Calculated properties

MoW₃SeTe₇ [P3m1] | HSE06 | calculated widest gap near the Fermi level 1.021 eV | calculated gap between filled and empty levels 1.021 eV